We ran G0W0@ωB97X-D3(BJ)//ωB97X-D3(BJ) on gaseous GeCl3(OH) (name: trichloro(hydroxy)germane) (remark: not checked against measurements) and found that its ionization energy of occupied level 11, counted from the highest, degenerate levels grouped is 25.5 eV, its ionization energy of occupied level 12, counted from the highest, degenerate levels grouped is 26.7 eV and its ionization energy of occupied level 13, counted from the highest, degenerate levels grouped is 32.0 eV.